Formula, Symmetry, Theory, Hole effective mass (harmonic mean over directions) [m0]
ScGaAlN3, I4mm, PBEsol, 0.311